DFT results

yttrium niobate in No. 4 by r2SCAN => hole effective mass m_h* harmonically averaged over directions 1.781 mₑ, G_VRH 78.03 GPa, Hill-averaged Young's modulus 197.9 GPa, ν_VRH 0.268, longitudinal wave velocity of the polycrystalline aggregate 6.589 km/s
MoSeTe, ultrathin sheet by rSCAN => hole effective mass m_h* harmonically averaged over directions 0.753 mₑ
ordered In0.2Al0.8P0.5Sb0.1As0.4 in No. 8 by PBEsol => hole effective mass m_h* harmonically averaged over directions 0.344 mₑ, energy relative to the composition-weighted average of In2Al8P5Sb5 and In2Al8P5As5 in their Cm forms 5.242 meV/atom
Te3SeO12 in No. 2 by PBE (remark: doubtful) => hole effective mass m_h* harmonically averaged over directions 5.686 mₑ